Task: estimate the PBEsol result for tetragonal caesium lead triiodide (-3% equibiaxial strain in (001)).
Answer: E_strained − E_unstrained 10.12 meV atom⁻¹ and mean biaxial stress (tension positive) -1.244 GPa

Task: estimate the SevenNet-l3i5 (machine-learned potential) result for Mo4NbEr [No. 216] ([110] axis strained uniaxially by -1%).
Answer: E_strained − E_unstrained 0.537 meV atom⁻¹ and uniaxial stress (tension positive) -0.936 GPa